Computed values

formula & symmetry & system & method & remark & result \\
\hline
In-Ga-Zn oxide (amorphous, 1:1:4 metal atomic ratio) & - & O atom (bonded to 4 Zn; 3.59 Å from the defect) at an O vacancy (charge 0; the missing O was bonded to 4 Zn; nearest metals Zn at 1.7 Å, Zn at 1.9 Å, Zn at 1.9 Å, Zn at 3.0 Å and In at 3.4 Å) & LAK on r2SCAN geometries & such values missed their lab check; a learned potential made the glass; the sign means little, as η is near 1 & quadrupole coupling C_Q of ¹⁷O 1.26 MHz \\
cluster of 3 Ir atoms on graphene & - & lowest form found, unreacted with the surface & rev-vdW-DF2 & the same calculation in r2SCAN+rVV10 missed its lab check & binding energy per atom against isolated adatoms (positive if bound) 2.13 eV; energy to detach one atom as an isolated adatom 3.10 eV; energy per atom relative to the bulk metal 4.06 eV; binding energy per atom against free atoms (positive if bound) 3.65 eV \\
gas-phase reaction Li(NEt2) → Li + NEt2 & - & - & PBE0-D3(BJ) & - & Li-N distance to the leaving ligand in the reactant 1.752 Å; total Wiberg-Mayer bond order to the leaving ligand 0.30; relaxed force constant of the bond that breaks 179 N/m; Bader charge on the leaving ligand in the reactant -0.90 e; electronic dissociation energy to unrelaxed fragments 234 kJ/mol \\
Ge(100)-(2×1), with one Cl on each dimer atom & - & etch step (*Ge)2(*GeCl)GeCl + HCl(g) → (*Ge)(*GeCl)GeCl2 + *GeH (HCl breaking the Ge-Ge back bond), 1.28 nm² cell & r2SCAN+rVV10 & - & Ge-Cl distance at the transition state (a bond that the reaction forms) 3.02 Å; Ge-H distance at the transition state (a bond that the reaction forms) 1.72 Å; Cl-H distance at the transition state (a bond that the reaction breaks) 1.90 Å; Ge-Ge distance at the transition state (a bond that the reaction breaks) 2.90 Å; lower bound on the transition state's imaginary frequency 423 cm-1 \\
3C-SiC & F-43m & K on Si's site, charge +1, 2 unpaired electrons, no free-carrier scattering & HSE06 (partly with r2SCAN force constants) + T-matrix and Boltzmann transport & the same calculation in r2SCAN missed its lab check on dopants that give free carriers; the defect's scattering is probably a little low; leaves out scattering by the defect's spin or reorientation; may not be converged in the phonon mesh & threshold defect concentration (lowering the lattice thermal conductivity at 300 K by 10%) 1.9e+18 cm⁻³; threshold defect concentration (lowering the lattice thermal conductivity at 300 K by 50%) 4.9e+19 cm⁻³ \\
gas-phase reaction Al(acac)(CH3)2 → Al(CH3)2 + acac & - & acac: acetylacetonate & PBE0-D3(BJ) & not checked against measurements & reaction enthalpy at 298 K 557.8 kJ/mol; reaction entropy at 298 K and 1 bar 213 J/(mol K) \\
gas-phase reaction Pd(CO)2 → Pd(CO) + CO & - & - & PBE0-D3(BJ) & - & Pd-C distance to the leaving ligand in the reactant 1.925 Å; total Wiberg-Mayer bond order to the leaving ligand 0.76; relaxed force constant of the bond that breaks 209 N/m; Bader charge on the leaving ligand in the reactant -0.07 e; electronic dissociation energy to unrelaxed fragments 156 kJ/mol \\
monoclinic Pt$_5$Bi$_8$I$_3$ & C2/m, No. 12 & r2SCAN structure, axes b < c < a & LAK + Boltzmann transport with a constant relaxation time & the same calculation in r2SCAN missed its lab check on Hall coefficients for a constant mean free path; without dispersion, so weakly bound layers or chains may lie too far apart; so anisotropic that a polycrystal's value can lie far from the mean & ordinary weak-field Hall coefficient at 295 K (negative if electron-like) (averaged over directions) 10.4 ×10⁻¹⁰ m³/C \\
gaseous [BCl2(OtBu)]2 & - & - & PBE0-D3(BJ) & - & B-Cl distance (centre to ligand) 1.815 Å; B-O distance (centre to ligand) 1.510 Å; intrinsic atomic orbital charge on the central B 0.33 e; Bader charge on the central B 2.20 e; distance between the two central atoms 2.194 Å \\
a-Al$_2$O$_3$ with an OH site density of 7.2 sites/nm² & - & reaction [C4H9O3P]H* + MoF6 → [C4H9O3P]MoF5* + HF at a full inhibitor layer of butylphosphonic acid (bound by BuPO3H2 + OH* → PC4H10O3* + H2O; 5.4 per nm²), 1.11 nm² cell, gas at 10 Pa & transition-state theory on HSE06-D3(BJ)//r2SCAN+rVV10 & not checked against measurements; one patch of a glass that a learned potential made; the reference layer relaxed to a lower form; the slab has a lower form; with estimated vibrations & Arrhenius activation energy of the reaction from the adsorbed state (400 °C) 1.72 eV; log10 of the rate constant of the reaction from the adsorbed state in s⁻¹ (400 °C) -1.8; log10 of the reverse rate constant in s⁻¹ (400 °C) 7.6; log10 of the reaction probability per collision (400 °C) -15.5 \\
In-Ga-Zn oxide (amorphous, 1:1:2 metal atomic ratio) & - & O atom (bonded to 1 Ga and 2 Zn; 1.91 Å from the defect) at interstitial H (charge -1; as a hydroxyl; nearest metals Zn at 2.3 Å, In at 2.5 Å, In at 2.8 Å, Zn at 2.8 Å and Ga at 3.1 Å) & LAK on r2SCAN geometries & such values missed their lab check; a learned potential made the glass; it may ionize in a larger cell; metals trap two of the electrons, and in HSE06 such forms are almost never as stable as charge +1; includes a lasting rearrangement of the glass & quadrupole coupling C_Q of ¹⁷O 3.25 MHz \\
gas-phase reaction GeH2I2 → GeHI2 + H & - & - & ωB97M-V//PBE0-D3(BJ) & - & bond dissociation enthalpy at 298 K 316.5 kJ/mol; Gibbs energy of reaction at 298 K and 1 bar 279 kJ/mol; Gibbs energy of reaction at 500 K and 1 bar 254 kJ/mol; Gibbs energy of reaction at 700 K and 1 bar 227 kJ/mol \\
gaseous c-C3F6⁻ & - & doublet, anion of: hexafluorocyclopropane & ωB97X-D3(BJ) & - & zero-point energy 0.778 eV \\
the gas-phase ion-pair formation e⁻ + SiCl3(OH) → SiCl3⁺ + OH⁻ + e⁻ & - & - & r2SCAN-D4//ωB97X-D3(BJ) & not checked against measurements & thermochemical threshold energy at 0 K 11.63 eV \\
breaking of the Si-O bond in a cluster model of SiO$_2$, Si(OSiH$_3$)(OH)$_2$-OH, by HF with H$_3$O⁺ participation in the aqueous phase & - & 3 further explicit waters, etchant at 1 mol/L, its parts already together, an alternative to the lowest path found, associative path & ωB97M-V/SMD//B3LYP-D4 & this method missed its lab check & Gibbs energy barrier at 25 °C (largest rise from the reactants or any minimum reached first) 66.2 kJ/mol \\
solid Ti(C12H24N3)2Cl2 (C12H24N3 has SMILES CC(C)N=C([N-]C(C)C)N1CCCCC1) & - & molecular crystal, space group P-1, 2 formula units per primitive cell & rev-vdW-DF2 & this method missed its lab check on differences between like compounds; this functional's sublimation energies depend on the pseudopotentials & static sublimation energy (no vibrations) 178.7 kJ/mol; sublimation enthalpy at 298 K (estimated as the static energy minus 2RT) 173.8 kJ/mol; energy to separate the crystal into unrelaxed molecules 193.6 kJ/mol; energy change of a free molecule on relaxing from its shape in the crystal -14.9 kJ/mol \\